DFT results

When Ta$_3$Cr$_2$Mn in Cmmm is calculated with RPA@r2SCAN, the energy of mixing from Cr5Mn and Ta5Mn in the Cmmm structure is -108.6 meV/atom.

We ran mBEEF on Ta4CrMn in Amm2 (remark: doubtful: it includes the strain energy of another functional's geometry) and found that its energy of mixing from Cr5Mn and Ta5Mn in the Cmmm structure is -35.62 meV/atom.